When the reaction Ru(CH3)* + H* → Ru* + CH4* on Ru(0001) is calculated with r²SCAN+rVV10//rev-vdW-DF2 (remark: the same calculation in rev-vdW-DF2 missed its lab check; only an estimate, as no saddle converged), the activation barrier from the separately adsorbed reactants is 0.88 eV.

We ran rev-vdW-DF2 on the reaction Mo(CH3)Cp2Cl* + H* → MoCp2Cl* + CH4* on Mo(110) (remark: this method missed its lab check; the barrier may be far too high, as the path may not begin at the reactant's lowest pose) and found that its activation barrier from the separately adsorbed reactants is 2.23 eV.